1. the third transition state in the aqueous cleavage of the Si-Si bond of Si(NH2)3-SiH3 (a cluster model of silicon-rich nitride) by water, 3 further explicit waters, in pure water, associative path; at this point: H transfer: ωB97M-V/SMD//B3LYP-D4 intrinsic atomic orbital charge on the central Si 1.81 e, intrinsic atomic orbital charge on the leaving Si -0.04 e
2. second intermediate in the aqueous cleavage of the Si-Si bond of Si(OH)F-Si on an edge of a ten-atom cage cut from silicon and capped with H, as on a (100) face (a cluster model of silicon) by water (helped by NH3), 3 further explicit waters, etchant at 1 mol/L, associative path; at this point: with the bond broken and a new group on the center: ωB97M-V/SMD//B3LYP-D4 intrinsic atomic orbital charge on the central Si 1.59 e, intrinsic atomic orbital charge on the leaving Si -0.41 e